DFT results

formula & case & theory & remark & formation energy at the most stable site in charge state +2 [eV] \\
\hline
oxygen vacancy (V_O) in low-density amorphous InGaZnO$_4$ (ρ = 5.24 g/cm³) & 168-atom model no. 3, E$_F$ = E$_{CBM}$, chemical potential from ½O$_2$ & HSE & a learned potential made the glass; not checked against measurements; corrected for the glass's own relaxation & 1.84 \\